Simulation summary

Task: estimate the r²SCAN result for cleavage on the (100) plane of aluminum nitride [F-43m] (remark: this method missed its lab check; may depend on the slab's thickness; leaves out plastic flow and lattice trapping).
Answer: minimum Griffith mode-I fracture toughness over crack-front directions 1.57 MPa m^0.5 and Griffith K_Ic for the toughest crack-front direction 1.64 MPa m^0.5

Task: estimate the r²SCAN result for cleavage on the (100) plane of zirconium trialuminide [I4/mmm] (D0_23 structure) (remark: this method missed its lab check; leaves out plastic flow and lattice trapping).
Answer: minimum Griffith mode-I fracture toughness over crack-front directions 0.88 MPa m^0.5 and Griffith K_Ic for the toughest crack-front direction 0.90 MPa m^0.5